Simulation summary

Compound; System; Theory; Remark; Result
Ba-substituted perovskite SrTiO3 (3 Ba on Sr sites per 4 formula units); lowest arrangement found, (110) film at -2% biaxial strain, space group Pmm2; r2SCAN+rVV10; "not checked against measurements; for one orientation of the dopants"; "average bond length d_av of Ba 2.792 Å; length of the shortest bond to any barium atom 2.740 Å; effective coordination number (ECN) of barium 11.9; largest Ba displacement magnitude u_max from ideal positions 0.08 Å; average bond length d_av of Sr 2.752 Å; length of the shortest bond to any strontium atom 2.693 Å"
BaZrO3 perovskite; (001) epitaxial film at a biaxial misfit strain of -2%, I4/mcm phase; r2SCAN+rVV10; not checked against measurements; "average bond length d_av of Ba 2.901 Å; length of the shortest bond to any barium atom 2.792 Å; effective coordination number (ECN) of barium 11.1; largest Ba displacement magnitude u_max from ideal positions 0.00 Å; average bond length d_av of Zr 2.086 Å; length of the shortest bond to any zirconium atom 2.070 Å"
BaTiO3 perovskite; (001) film at +2% biaxial strain, space group Amm2; r2SCAN+rVV10; not checked against measurements; "average bond length d_av of Ba 2.844 Å; length of the shortest bond to any barium atom 2.763 Å; effective coordination number (ECN) of barium 11.8; largest Ba displacement magnitude u_max from ideal positions 0.13 Å; average bond length d_av of Ti 1.934 Å; length of the shortest bond to any titanium atom 1.848 Å"